Computed values

With r2SCAN, we obtain for Nb4Ga2CN [P-3m1] a unscreened plasma energy of free electrons of 3.55 eV, a least unscreened plasma energy over polarisations of 1.60 eV, a lowest plasmon of 17.91 eV, a sunlight absorbed by an opaque piece of 45 %, a daylight through a 10 nm film of 22 % and a width of hyperbolic range of 0.00 eV.
Calculations on InNbP$_{2}$O$_{8}$ [C2/m] with HSE06 yield a calculated band gap of 2.73 eV.
With r2SCAN, we obtain for Cr$_{2}$InKO$_{8}$ [R$\bar{3}$] a field gradient Vzz (K) of 0.26 ×10²¹ V/m², a field gradient's asymmetry (K) of 0.00, a quadrupole coupling size (K) of 0.373 MHz, a highest NQR line (K) of 0.186 MHz, a field gradient Vzz (In) of -0.76 ×10²¹ V/m² and a field gradient's asymmetry (In) of 0.00.
Calculations on Ta$_{4}$ZrHf [F$\bar{4}$3m] with r2SCAN yield a wavelength (dip in reflectance) of 670 nm and a reflectance (dip in reflectance) of 52 %.